Computed values

When LaZr₂Ir₂ [I4/mmm, tetragonal] is calculated with HSE06, the average DOS within approximately ±0.2 eV of the Fermi level is 0.662 states/eV per atom.
We ran r2SCAN on V3CrSnTe8 [R3m] and found that its average DOS within approximately ±0.4 eV of the Fermi level is 0.312 states/eV per atom, its spin polarization around the Fermi energy is 64.10 % and its maximum local spin moment is 3.336 Bohr magnetons.